DFT results

- clean RuAl(110), F atom (in F4W; bonded to W; one of 2 alike) of reacted WF6 (split into F4W (on Al and Ru) and 2 × F (on Al and Ru)), 1.00 nm⁻² coverage: PBEsol ΔSCF on r2SCAN+rVV10 geometries (remark: its lab check passed, but had no case like this; other products may be lower) fluorine 1s electron binding energy below the Fermi level after calibration against a single experimental peak 684.74 eV
- orthorhombic Hf0.5Zr0.5O2 between TiN(111) electrodes with 5.6 more O per nm², added F atom (bonded to 2 Hf at 2.13 to 2.17 Å and 1 Ti at 2.20 Å; 2.0 Å into the orthorhombic Hf0.5Zr0.5O2 from the electrode's outer plane that the polarization points towards) at F on O's site (2.0 Å into the orthorhombic Hf0.5Zr0.5O2 from the electrode's outer plane that the polarization points towards) in a stack: PBEsol ΔSCF on r2SCAN geometries (remark: atoms' shifts narrowly missed their lab check; one small model of the interface; the oxide has a head-to-head domain wall; the oxide's binding energies are probably too high) F 1s CEBE (zero at EF, scale calibrated to one measured line) 686.10 eV